Task: estimate the r2SCAN+rVV10 result for CsMgInCl<sub>6</sub> (space group P312).
Answer: ab-plane effective electron mass 0.96 m_0 and electron effective mass along c 1.0 m_0

Q: What does r²SCAN give for BaAg(SeO<sub>3</sub>)<sub>2</sub> (space group C2/c)?
A: The E<sub>form</sub> is -1.31 eV per atom.